When an ordered monolayer of the thiol C6HF5S (R-SH → RS* + ½ H2, R = pentafluorophenyl) on pristine (110) facet of Mo (2.86 molecules/nm², 1 per cell) is calculated with rev-vdW-DF2 (remark: this kind of calculation missed its lab check; a packing with broken molecules is lower, so the layer may not last), the molecular layer thickness, taken as the vertical distance from the uncoated surface's top atom to the layer's top atom, H not counted is 6.6 Å.
When an O atom (bonded to 3 Ga; 2.76 Å from the defect) at interstitial H (charge -1; as H on metal; nearest metals In at 1.8 Å, In at 2.1 Å, In at 3.1 Å, Ga at 3.3 Å and Ga at 3.3 Å) in a-In-Ga-O (cation ratio In:Ga = 1:1) is calculated with HSE06 on r2SCAN geometries (remark: such values missed their lab check; a learned potential made the glass; usually not the lowest form at this charge; includes a lasting rearrangement of the glass), the ¹⁷O C_Q is 6.16 MHz.
We ran harmonic transition-state theory on RPBE//rev-vdW-DF2 on the reaction Ir(Me-amd)(CO)2* → Ir(CH3NC(CH3)NCH2)(CO)2* + H* on Ir(111) precovered with 1.9 Me-amd per nm² (1.61 nm² cell, Me-amd: N,N'-dimethylacetamidinate) (remark: may be too fast, as any rise to the separated fragments isn't counted) and found that its log10 of the reactive sticking probability at 300 °C, assuming no blocking by the layer is -17.8.
When the gas-phase dissociative electron attachment e⁻ + CoMe(CO)3 → CoMe(CO)2⁻ + CO is calculated with CCSD(T)//ωB97X-D3(BJ) (remark: not checked against measurements; some of this molecule's thresholds have a large triples correction; a ground state's spin is unsure), the minimum energy thermochemically required for the reaction at 0 K is 0.05 eV.